{"formula": "C₂H₄ on an otherwise clean Ru(0001) surface", "case": "coverage 0.99 per nm², intact", "xc": "r²SCAN+rVV10", "shortest bond from adsorbate C to surface Ru [Å]": 2.18, "shortest bond from adsorbate H to surface Ru [Å]": 1.96, "largest change in C-C bond length on adsorption [Å]": 0.125, "largest change in C-H bond length on adsorption [Å]": 0.056}